Simulation summary

rev-vdW-DF2 run on surface reaction Al(CH3)F_ads → AlF_ads + CH3_ads at the Al/Co-terminated (110) surface of CoAl (remark: this method puts whole depositions too far uphill) finished: reaction energy (each species adsorbed separately) = -0.30 eV
r2SCAN run on C at the Σ7 (321)/[-111] symmetric tilt GB in bcc W, one solute atom per 0.94 nm² (remark: this method missed its lab check) finished: segregation energy from an interstitial site in bulk W (negative if bound) (most stable site) = -2.29 eV
HSE06 on r²SCAN+rVV10 geometries run on isolated slab with 8 metal-atom layers built from bulk ferroelectric Pca21 ZrO2 in the (101) orientation, polar axis c, in-plane lattice relaxed, with areas as cut, bare, faces named by its polarization as cut (remark: not checked against measurements; the film left that phase as it relaxed, and what it became depends on the search) finished: excess energy per surface area (mean of both faces, relative to the crystal) = 1.678 J/m², energy relative to the bulk monoclinic (P21/c) phase = 548.2 meV per cation, vacuum level at the polarization's positive face minus that at its negative face = -1.16 eV
ωB97X-D3(BJ) run on gas-phase reaction RuO4 + Si(NH2)4 → RuO3(NHSi(NH2)3)(OH), second reactant: a molecular model of an amino group; surface modeled: silicon nitride (remark: spin-contaminated) finished: activation entropy at 298 K and 1 bar (from separated reactants, singlet path) = -140.9 J/(mol K), zero-point contribution to the activation enthalpy (from separated reactants, singlet path) = -11.3 kJ/mol